| Compound | Method | Remark | Result |
|---|---|---|---|
| a-HfSiO₄ with an Al₃Sn overlayer | DFT-r2SCAN | a learned potential made the glass | Φ_m of the separated electrode 4.225 eV; unrelaxed work of adhesion 0.931 J/m2 |
| crystalline CrW on amorphous Al2O3 with 7 O/nm² between them | DFT-r2SCAN | a learned potential made the glass | Φ_m of the separated electrode 5.246 eV; unrelaxed work of adhesion 1.456 J/m2 |
| CdTa on amorphous HfO2 | DFT-r2SCAN | a learned potential made the glass | Φ_m of the separated electrode 3.828 eV; unrelaxed work of adhesion 0.933 J/m2 |
| a-HfO₂ with a crystalline MoYN₂ overlayer, with 7 interfacial O atoms per nm² | DFT-r2SCAN | a learned potential made the glass | Φ_m of the separated electrode 4.037 eV |